DFT results

Within HSE06 on r2SCAN geometries, an O atom (bonded to 3 In and 1 Zn at 1.99 to 2.24 Å) in amorphous In-Ga-Zn oxide (In:Ga:Zn = 3:1:2) (defect-free, quenched sample 4) (remark: such values missed their lab check; a learned potential made the glass) is found to have a C_Q (e²qQ/h) of ¹⁷O of 2.82 MHz.
An O atom (bonded to 1 In, 1 Ga and 2 Zn; 3.40 Å from the defect) at interstitial H (charge +1; as a hydroxyl; nearest metals In at 2.6 Å, In at 2.7 Å, Zn at 2.8 Å, Zn at 3.0 Å and In at 3.1 Å) in underdense amorphous InGaZnO₄ of density 5.53 g/cm³ was studied in LAK on r2SCAN geometries (remark: such values missed their lab check; a learned potential made the glass), where its C_Q (e²qQ/h) of ¹⁷O equals -1.55 MHz.
Within LAK on r2SCAN geometries, an O atom (bonded to 4 Zn; 2.71 Å from the defect) at an O vacancy (charge 0; the missing O was bonded to 2 In and 2 Zn; nearest metals Zn at 1.5 Å, In at 1.9 Å, In at 2.4 Å, Zn at 2.6 Å and Zn at 3.0 Å) in amorphous In-Zn oxide (In:Zn = 1:3) (remark: such values missed their lab check; a learned potential made the glass; it may ionize in a larger cell; includes a lasting rearrangement of the glass) is found to have a C_Q (e²qQ/h) of ¹⁷O of -2.69 MHz.
Within r²SCAN, an O atom (bonded to 2 In and 1 Ga at 1.83 to 2.12 Å) in amorphous In-Ga-Zn oxide (In:Ga:Zn = 2:2:1) (defect-free, quenched sample 4) (remark: such values missed their lab check; a learned potential made the glass) is found to have a C_Q (e²qQ/h) of ¹⁷O of 6.05 MHz and an asymmetry parameter η of the electric field gradient tensor of 0.37.
An O atom (bonded to 3 Ga; 3.96 Å from the defect) at interstitial H (charge -1; as H on metal; nearest metals Ga at 1.6 Å, Ga at 2.1 Å, Ga at 2.8 Å, Ga at 2.8 Å and Ga at 3.5 Å) in amorphous Ga₂O₃ (a-Ga₂O₃) was studied in LAK on r2SCAN geometries (remark: such values missed their lab check; a learned potential made the glass; usually not the lowest form at this charge), where its C_Q (e²qQ/h) of ¹⁷O equals 5.70 MHz.
An O atom (bonded to 2 Ga and 2 Zn; 2.49 Å from the defect) at an O vacancy holding one H (charge -1; as H on metal; the missing O was bonded to 1 In, 1 Ga and 1 Zn; nearest metals Ga at 1.7 Å, In at 2.1 Å, Zn at 2.5 Å, Ga at 2.9 Å and Ga at 3.1 Å) in non-crystalline In–Ga–Zn oxide with [In]:[Ga]:[Zn] = 1:2:1 was studied in HSE06 on r2SCAN geometries (remark: such values missed their lab check; a learned potential made the glass; it may ionize in a larger cell; metals trap two of the electrons, and in HSE06 such forms are almost never as stable as charge +1), where its C_Q (e²qQ/h) of ¹⁷O equals -2.76 MHz.
Within r²SCAN, an O atom (bonded to 3 In and 1 Ga; 2.70 Å from the defect) at an O vacancy holding one H (charge -1; as H on metal; the missing O was bonded to 3 In and 1 Ga; nearest metals Ga at 1.6 Å, In at 2.3 Å, In at 2.6 Å, In at 3.0 Å and In at 3.6 Å) in indium gallium oxide (amorphous, 3 In per 1 Ga) (remark: such values missed their lab check; a learned potential made the glass; it may ionize in a larger cell; metals trap two of the electrons, and in HSE06 such forms are almost never as stable as charge +1) is found to have a C_Q (e²qQ/h) of ¹⁷O of 3.24 MHz and an asymmetry parameter η of the electric field gradient tensor of 0.38.
An O atom (bonded to 2 In and 2 Ga at 1.85 to 2.29 Å) in amorphous In-Ga-Zn oxide (In:Ga:Zn = 4:2:3) (defect-free, quenched sample 4) was studied in LAK on r2SCAN geometries (remark: such values missed their lab check; a learned potential made the glass), where its C_Q (e²qQ/h) of ¹⁷O equals 2.82 MHz.